Calculated properties

Within r2SCAN ΔSCF, an In atom (with a share of the trapped electrons; neighbours O at 2.13, 2.20 and 2.30 Å; nearest metal In at 2.93 Å; 3.19 Å from the defect) at interstitial H (charge -1; as a hydroxyl; nearest metals Ga at 2.6 Å, Ga at 2.7 Å, In at 2.7 Å, In at 2.8 Å and In at 3.2 Å) in a-InGaZnO (In:Ga:Zn = 3:1:1) (remark: not checked against measurements; a learned potential made the glass; metals trap two of the electrons, and in HSE06 such forms are almost never as stable as charge +1; without the cell's charged background, about 0.2 eV higher per unit of positive charge) is found to have a ΔEB(In 3d) with respect to the pristine-film In average of -0.11 eV.

A Zr–N defect pair (Zr_Al–N_i) in wurtzite AlN (charge -1, spin 1/2, about C1 symmetry, nucleus: Zr with 5 N at 2.04 to 2.13 Å, part of the defect, 2.04 Å from the atom with the most spin) was studied in HSE06 (remark: this charge is never the stable one; the isotropic part lacks core polarization), where its anisotropic component (A∥ − A_iso)/2 of the ⁹¹Zr hyperfine tensor equals 1.41 MHz.

Within r2SCAN on r2SCAN+rVV10 geometries, a surface W atom (bonded to H and 10 W, and to B of the adsorbate; level with the adsorbate-free surface's top heavy atom; one of 3 alike) beside the adsorbed product of the step BH3 → BH2* + H* on adsorbate-free W (110) facet (surface concentration Γ = 0.88 nm⁻²) (remark: the product may have lower forms) is found to have a ground-state q_Bader(W) of 0.20 e, a q_Bader(W) with the core hole (hole charge included) of -0.40 e and a spread of the W 4f7/2 initial-state shifts across like atoms (highest minus lowest) of 0.10 eV.

Within ωB97M-V/C-PCM//B3LYP-D4, the cleavage by HF with HCl of the Si–N bond of Si(OSiH3)(NH2)2–NHSiH3, a silicon oxynitride cluster, in aqueous medium (associative reaction path, 1 M etchant as a preformed complex, 3 added explicit waters) (remark: this method missed its lab check) is found to have a relative free energy ΔG of the adduct INT3 at 25 °C with the separated reactants as reference of -138.1 kJ/mol, a ΔG(TS4) vs. separated reactants (Si–N cleavage, 25 °C) of -112.4 kJ/mol and a G_rel of the product complex (25 °C, reference: infinitely separated reactants) of -126.7 kJ/mol.

Within ωB97X-D3(BJ), the transition state of the gas-phase ligand exchange Ta((CH3)3CN)(N(CH3)2)3 + SiH2I2 → Ta((CH3)3CN)(N(CH3)2)2I + SiH2IN(CH3)2 (step 2 of 2 on the singlet surface) is found to have a Si-N bond distance (bond that forms during the reaction) of 1.87 Å and a Mayer bond order of the new Si–N bond made by the reaction of 0.78.

An In atom (bonded to 6 O at 2.05 to 2.33 Å) in amorphous In-Zn oxide (In:Zn = 5:1) (defect-free, quenched sample 7) was studied in r2SCAN with semicore states (remark: such values missed their lab check, which had only other elements; a learned potential made the glass; the sign means little, as η is near 1), where its C_Q (e²qQ/h) of ¹¹⁵In equals -173 MHz.

A C atom (in C6H18N3Sn; bonded to 3 H and N; one of 6 alike) of the adsorbed product of the step O-H* + Sn(NMe2)4 → O-Sn(NMe2)3* + HNMe2 on hydroxyl-covered monoclinic HfO2(-111) with OH densities of 2.3 nm⁻² (terminal) and 2.3 nm⁻² (bridging) (surface concentration Γ = 0.76 nm⁻²) was studied in PBEsol ΔSCF on r2SCAN+rVV10 geometries (remark: its lab check passed, but had no case like this; the product may have lower forms), where its C 1s binding energy (referenced to the vacuum level of the adsorbate-free surface, calibrated to one measured line) equals 290.32 eV.

Within ωB97X-D3(BJ), gaseous W(CO)5(py) (name: pentacarbonyl(pyridine)tungsten) is found to have a ∠(C–W–N)_max of 180 °.

Within HSE06 ΔSCF on r2SCAN+rVV10 geometries, a C atom (in a molecule with no bond to the surface; bonded to 3 H and C) of intact adsorbed EtCOOH on α-cristobalite SiO2(101) with 2.4 OSiMe3 and 2.4 OH per nm² (coverage 0.61 per nm²) (remark: its lab check passed, but had no case like this; one of several forms of this termination; at best metastable, as a reacted form is lower) is found to have a C 1s binding energy (referenced to the vacuum level of the adsorbate-free surface, calibrated to one measured line) of 290.04 eV.

C in an interstitial position in monoclinic Ga2O3 (charge +1, spin 1/2, about C1 symmetry, nucleus: Ga with 3 O at 1.82 to 1.86 Å and 1 C at 1.89 Å, 1.89 Å from the atom with the most spin) was studied in HSE06 (remark: this charge is never the stable one; the isotropic part lacks core polarization), where its gallium-69 hyperfine parameter along the principal axis of weakest coupling equals -80.0 MHz, its ⁶⁹Ga A-tensor eigenvalue of intermediate magnitude equals -112 MHz and its ⁶⁹Ga A-tensor eigenvalue of largest magnitude equals -122 MHz.

Si–Br bond cleavage by F⁻ in Si(SiH3)3–Br (a cluster model of halogen-etched silicon) in aqueous solution (associative pathway, 2 additional explicit waters, etchant concentration 1 mol/L) was studied in ωB97M-V/SMD//B3LYP-D4 (remark: this method missed its lab check; no saddle was found, so a constrained structure stands in for it; in ωB97M-V/SMD it lies below a neighboring minimum, so is no barrier from that side), where its ΔG_TS1 relative to the sum of the isolated reactants (Si–F bond making, T = 25 °C) equals 23.5 kJ/mol.

Within ωB97M-V//ωB97X-D3(BJ), the gas-phase dissociative ionization e⁻ + CoCp(CO)(CNMe) → CoCp(CO)⁺ + CNMe + 2 e⁻ (CNMe: methyl isocyanide) (remark: not checked against measurements; the double hybrid and the other functionals disagree; a ground state's spin is unsure) is found to have a thermochemical threshold at 0 K of 8.34 eV.

Within PBE0-D3(BJ) on a saddle from the learned potential OrbMol-v2, gas-phase ligand exchange between Mo(CH2CHCH2)4 and AlH3 to form MoH(CH2CHCH2)3 and AlH2(CH2CHCH2) (remark: not checked against measurements; DFT didn't confirm this saddle) is found to have an Eel(TS) − Eel(separated reactants) for singlet step 2 of 2 of -52.5 kJ/mol.

Within rev-vdW-DF2//r2SCAN+rVV10, the etch step (*Ge)SiH(OH)2 + H2O(g) → *GeH + SiH(OH)3(g) (H2O breaking the last Si-Ge back bond) on (111) surface of germanium with every outermost atom terminated by a single hydrogen atom (lateral cell size: 1.25 nm²) (remark: not checked against measurements) is found to have an energy change on adsorption of the intact reactant (negative if bound) of -0.40 eV, an overall reaction energy (isolated reactants to isolated products) of -0.63 eV, a reaction energy ΔEr (free reactants to adsorbed products, desorption excluded) of -0.86 eV and a desorption energy E_des of the volatile product of 0.24 eV.

Within transition-state theory with Eckart tunneling on CCSD(T)//ωB97X-D3(BJ) (ωB97X-V for some structures), gas-phase ligand exchange between RuHF4 and BH3 to form RuH2F3 and BH2F (remark: not checked against measurements; in ωB97M-V at 300 °C it's limited by collisions, so only an upper bound; a lower saddle may exist; needs a change of spin, so may be far slower; overstated, as the saddle lies below the reactants; a path in another spin may be far faster; its basis overbinds saddles with such heavy atoms, so the barrier is probably too low) is found to have a quartet-channel log₁₀[k_HPL/(cm³ molecule⁻¹ s⁻¹)] at 100 °C of -9.2, a quartet-channel log₁₀[k_HPL/(cm³ molecule⁻¹ s⁻¹)] at 200 °C of -9.3, a quartet-channel log₁₀[k_HPL/(cm³ molecule⁻¹ s⁻¹)] at 300 °C of -9.5 and a quartet-channel log₁₀[k_HPL/(cm³ molecule⁻¹ s⁻¹)] at 400 °C of -9.8.

Within HISS, Ge on B's site in cubic BAs (F-43m) (net spin 0 μB at charge +1 and 1 μB at charge 0) (remark: such values missed their lab check) is found to have a luminescence band width at 0 K for capture of a hole by the defect with charge 0 of 0.07 eV.

Within HSE06, O on C's site next to S on C's site in 4H-SiC (P63mc) (in its lowest form at each charge) (remark: its two charges lie on unlike sites or axes; not checked against measurements) is found to have a double donor level (+2/+1) above Ev of 2.62 eV, a rate of change with pressure of ET − EV for the (+2/+1) level of 5 meV/GPa and a pressure derivative of the (+2/+1) level depth below the conduction-band minimum of -3 meV/GPa.

Within r²SCAN, a Ga atom (bonded to 4 O; 3.98 Å from the defect) (the higher in coupling of 2 such) at an O vacancy (charge 0; the missing O was bonded to 1 In and 2 Ga; nearest metals Ga at 1.5 Å, Ga at 1.7 Å, In at 2.3 Å, In at 3.5 Å and In at 3.6 Å) in amorphous In-Ga-O with In:Ga = 1:1 (remark: such values missed their lab check; a learned potential made the glass) is found to have a ⁷¹Ga quadrupole coupling constant (C_Q) of 21.4 MHz and an electric-field-gradient (EFG) asymmetry η of 0.53.

the reaction Si2H6* → SiH3SiH2* + H* on Ru/Si-terminated CsCl-type RuSi(110) precovered with 13.4 O per nm² (0.97 nm² cell) was studied in optB88-vdW//rev-vdW-DF2 (remark: the same calculation in rev-vdW-DF2 missed its lab check on clean surfaces' barriers; the layer has a lower arrangement that the search missed; the saddle has no imaginary mode on a rigid slab; the surface itself rearranges; may include a further rebuilding of the surface; DFT didn't follow the whole path; it binds differently on the clean surface), where its change in apparent activation energy relative to the clean surface, both measured from the gas phase equals 1.72 eV.

Within rev-vdW-DF2//r2SCAN+rVV10, SiH2Cl2 on clean InAs(110) (adsorbed as the whole molecule, 0.64 per square nanometre) (remark: the same calculation in r2SCAN+rVV10 missed its lab check; at best metastable, as a reacted form is lower in r2SCAN+rVV10) is found to have an E_ads (negative for stable adsorption) of -0.43 eV.

Within TASK, the Pt_Si–H complex near the Si(001)/SiO2 interface (at a depth of 3.6 Å in the Si from interface 1) (remark: one site in one model; shallow levels aren't counted) is found to have an equilibrium charge state at EF = E_VBM of Si of 1 e and an equilibrium defect charge for the Fermi level at EC of Si of -1 e.

Within r2SCAN+rVV10//rev-vdW-DF2, the reaction Co(CO)3(NO)(g) + 2 SiH2Cl2(g) → CoSi2(s) + 3 CO(g) + NO(g) + 4 HCl(g) (remark: this method missed its lab check, putting depositions too far uphill) is found to have a reaction energy (electronic) of 5.32 eV, a reaction Gibbs energy at 200 °C with all gaseous species at partial pressures of 1 bar of 1.98 eV, a reaction Gibbs energy at 300 °C with all gaseous species at partial pressures of 1 bar of 1.34 eV and a reaction Gibbs energy at 400 °C with all gaseous species at partial pressures of 1 bar of 0.71 eV.

fluorinated anatase TiO2(001) with 4.7 terminal F per nm², after replacement of 3.1 O per nm² by 2 F each (in-plane supercell area: 1.28 nm2) was studied in r2SCAN+rVV10 (remark: a rebuilt layer, which a real surface needn't reach), where its change in vacuum level on surface modification, aligned to the potential in the slab interior equals 0.25 eV.

The etch step (*N)2(*NH)SiH + HF(g) → (*N)2(*NH)SiF + H2(g) (HF replacing H) on NH2/NH-terminated β-Si3N4(0001) (6.0 NH2/nm², 6.0 NH/nm²) (lateral cell size: 1.50 nm²) was studied in transition-state theory on rev-vdW-DF2//r2SCAN+rVV10 (remark: r2SCAN+rVV10 missed its lab check on barriers), where its common logarithm of the rate coefficient in s⁻¹ for crossing the barrier from the adsorbed state at 25 °C equals -15.9, its common logarithm of the rate coefficient in s⁻¹ for crossing the barrier from the adsorbed state at 250 °C equals -3.5 and its common logarithm of the rate coefficient in s⁻¹ for crossing the barrier from the adsorbed state at 600 °C equals 3.2.

Within PBEsol, randomly placed Nb atoms on Sc sites in Al3Sc (Pm-3m) (2.9 per 100 lattice sites, or 12% of the Sc sites) is found to have a typical spacing from one niobium atom to the closest other niobium atom of 5.12 Å, a typical distance d(Nb–Sc) to the closest Sc atom of 4.04 Å, a typical distance d(Nb–Al) to the closest Al atom of 2.84 Å, a typical spacing from one scandium atom to the closest other scandium atom of 4.04 Å, a typical distance d(Sc–Al) to the closest Al atom of 2.86 Å and a typical spacing from one aluminum atom to the closest other aluminum atom of 2.86 Å.

An O atom (neighbours Ga at 1.79 Å (which has 4 O), Zn at 1.92 Å (4 O), Zn at 2.05 Å (5 O); 2.67 Å from the defect) at interstitial H (charge -1; as H on metal; nearest metals Ga at 1.6 Å, Zn at 1.7 Å, Zn at 2.7 Å, Ga at 2.7 Å and Ga at 3.2 Å) in amorphous Ga-Zn-O with Ga:Zn = 1:1 was studied in LAK ΔSCF on r2SCAN geometries (remark: not checked against measurements; a learned potential made the glass; usually not the lowest form at this charge; includes a lasting rearrangement of the glass; without the cell's charged background, about 0.2 eV higher per unit of positive charge), where its ΔEB(O 1s) with respect to the pristine-film O average equals -0.76 eV.

Within LAK on r2SCAN geometries, an In atom (bonded to 5 O; 3.93 Å from the defect) at interstitial H (charge -1; as H on metal; nearest metals In at 1.9 Å, In at 1.9 Å, In at 2.4 Å, In at 3.1 Å and In at 3.2 Å) in amorphous In-Ga-O with In:Ga = 3:1 (remark: such values missed their lab check, which had only other elements; a learned potential made the glass; usually not the lowest form at this charge) is found to have a C_Q (e²qQ/h) of ¹¹⁵In of -156 MHz.

substitutional Ga on the Si site near the interface of SiO2 on the polar faces of Al0.25Ga0.75N (2.3 Å into a-SiO2 from interface 1, where SiO2 meets the metal-polar (0001) face of Al0.25Ga0.75N, site with 4 bonds to O) was studied in r²SCAN (remark: one site in one model; one charge is only metastable; involves a charge at which the stack's own anions bond to each other; not converged with the cell's size; the same calculation in HSE06 missed its lab check), where its (+1/-1) charge transition level above the VBM of Al0.25Ga0.75N equals -0.16 eV.

Within HISS, Mg on Ga's site near the interface of amorphous Al2O3 on β-Ga2O3(-201) (interface 1, 2.2 Å deep in β-Ga2O3) (remark: one site in one model; shallow levels aren't counted) is found to have a thermodynamically stable charge state with Fermi level at the valence band edge of β-Ga2O3 of 0.00 e and a most stable charge state q with Fermi level at the conduction-band minimum of β-Ga2O3 of -1 e.

Within r2SCAN+rVV10, a wurtzite-type Al0.67Sc0.33N(0001) capacitor with Ti-terminated TiN(111) electrodes at zero bias (8 cation planes thick, ordered alloy with zigzag chains of the rarer cation, rock-salt TiN strained to fit the film, single domain, with 1/3 F added for each outermost cation at its top interface, polarized away from the top interface, at the interface that the polarization points away from) (remark: not checked against measurements; the electrode is strained by up to 5.6%; an interface reacted; the film reconstructed here) is found to have an areal density of N(film)–Ti(electrode) contacts of 32.6 per nm², a smallest interatomic separation between film-side N and electrode-side Ti of 2.04 Å, a mean interfacial bond length between film N and electrode Ti of 2.15 Å, an areal density of F(film)–Ti(electrode) contacts of 10.9 per nm², a smallest interatomic separation between film-side F and electrode-side Ti of 2.12 Å and a mean interfacial bond length between film F and electrode Ti of 2.15 Å.

the reaction Ir(CH2CHCH2)(CO)3* + O* → Ir(CO)3* + CH2CH(CH2)O* on Ir(111) precovered with 7.4 O per nm² (1.61 nm² cell) was studied in rev-vdW-DF2 (remark: this method missed its lab check on clean surfaces' barriers; a ligand is bound by another atom than usual; an adsorbed state may be short-lived; the barrier may be far too high, as the path may not begin at the reactant's lowest pose; a lower path, on which other bonds change too, may exist; the barrier may be too low, as DFT didn't follow the whole path; a lower path may have been missed), where its activation energy relative to the separately adsorbed reactants equals 2.93 eV.

Within r²SCAN, polar orthorhombic (Pca21) HfO2 with Ba on 6.25% of the cation sites and compensating vacancies on 3.12% of the O sites ((111) film at -2% biaxial strain, one quasi-random Hf30Ba2O62 cell, single domain, axis 1 the long one and 3 along the polarization as counted from fluorite) (remark: not checked against measurements) is found to have an elastic tensor component C11 of 376 GPa, an elastic tensor component C22 of 335 GPa, an elastic tensor component C33 of 343 GPa, an elastic tensor component C23 of 102 GPa, an elastic tensor component C13 of 109 GPa and an elastic tensor component C12 of 137 GPa.